Calculations on hexagonal molybdenum chromium boride MoCrB4 in P6/mmm, #191 (+0.75% uniaxial deformation along [1-100]) with SevenNet-l3i5 (machine-learned potential) yield a cell volume per atom of 8 Å^3/atom.
With LDA, we obtain for In2NP in P-3m1 a density of electronic states g(E) within roughly 0.2 eV on either side of the Fermi level of 0.418 states/eV per atom.
Calculations on rhombohedral Co2Al3 intermetallic in R-3m, #166 with PBEsol yield a magnetic moment per atom of 0.2 μ_B/atom.
Calculations on cubic cesium osmium oxide CsOs2O6 in Fd-3m, #227 (+3% uniaxial deformation along [001]) with PBE yield a density of electronic states g(E) within roughly 0.4 eV on either side of the Fermi level of 0.661 states/eV per atom, a strain energy per atom of 7.224 meV per atom and a σ (uniaxial, tension positive) of 5.279 GPa.
Calculations on hexagonal LiZn2 intermetallic in P6/mmm, #191 with PBE yield a cell volume per atom of 15 Å^3/atom.
Calculations on orthorhombic PtAg3 intermetallic in Pnnm, #58 with PET-OMat-S (machine-learned potential) yield a frequency of the lowest Γ-point optical mode (negative values denote imaginary frequencies) of 45.90 cm^-1.
Calculations on LiZnP in F-43m with r2SCAN+rVV10 yield a harmonic average of the effective mass of holes over crystal directions of 0.245 m0.
With PBE, we obtain for a nanosheet of tungsten sulfide WS2 (lattice parameters set to WSe2 values) an electron affinity of 4.6 eV.
Calculations on Ta2RuN3 in P-6 with SCAN yield a density of electronic states g(E) within roughly 0.2 eV on either side of the Fermi level of 0.584 states/eV per atom.
Calculations on monoclinic TaSbO5 in P2/m, #10 with PBE (remark: doubtful: it includes the strain energy of another functional's geometry) yield a formation energy per atom of -2.0 eV/atom.
Calculations on triclinic FeLi6B4O10 in P-1, #2 with PBE+U yield a formation energy per atom of -2.6 eV/atom.
Calculations on trigonal MgGeN2 in P3m1, #156 with PBEsol yield a B0 of 139 GPa.
Calculations on ThIr2Si2 in P4/nmm with r2SCAN yield a density of electronic states g(E) within roughly 0.2 eV on either side of the Fermi level of 0.468 states/eV per atom.
Calculations on tetragonal CuPdSn intermetallic in I4/mmm, #139 with PBE yield a density of electronic states g(E) within roughly 0.2 eV on either side of the Fermi level of 0.374 states/eV per atom, an intraband plasma frequency ωp (isotropic average) of 6.303 eV, an in-plane Drude plasma frequency of 6.889 eV, a Drude plasma energy ħω_p along the c axis of 4.923 eV, a mean ρ0 × λ over crystal directions of 11.09 10⁻¹⁶ Ω m² and an ab-plane ρ × λ of 9.459 10⁻¹⁶ Ω m².
With B3LYP, we obtain for orthorhombic ordered Sc0.625In0.375N in Pmm2, #25 (+2.4% uniaxial deformation along [010]) a theoretical lowest direct band-gap energy E_dir of 2.530 eV.
With PBE, we obtain for tetragonal ordered Hf0.5Zr0.5N in P4/nmm, #129 (+2% biaxial strain in (001), no Poisson relaxation) a density of electronic states g(E) within roughly 0.2 eV on either side of the Fermi level of 0.324 states/eV per atom and a mean in-plane stress (negative in compression) of 11.48 GPa.
With r2SCAN, we obtain for orthorhombic tantalum titanium silicide TaTiSi2 in Cmmm, #65 a formation energy per atom of -0.4 eV/atom.
Calculations on GeSi2 in Cm (+1% uniaxial strain along [100]) with Tersoff (force field) yield a cell volume per atom of 21 Å^3/atom.
Calculations on tetragonal Ti2Ta2Co5Ni intermetallic in P4mm, #99 with PBEsol yield a cell volume per atom of 13 Å^3/atom.
Calculations on lithium niobite (NbLiO2) (+3% isotropic strain within the (0001) plane) with PBE yield a harmonic average of the effective mass of holes over crystal directions of 0.568 m0.
With GFN1-xTB (tight binding), we obtain for trigonal B2NP in P3m1, #156 (+1% uniaxial deformation along [0001]) a cell volume per atom of 9 Å^3/atom.
With PBE0+D3(BJ)-ATM, we obtain for a nanosheet of Ga3In3Se2STe3 (remark: doubtful) an ionization energy of 5.5 eV.
Calculations on rhombohedral cesium silver fluoride CsAgF2 in R-3m, #166 with PBE yield a cell volume per atom of 21 Å^3/atom.
Calculations on rhombohedral Mg2AuCu3 intermetallic in R-3m, #166 with LDA yield a density of electronic states g(E) within roughly 0.2 eV on either side of the Fermi level of 0.420 states/eV per atom.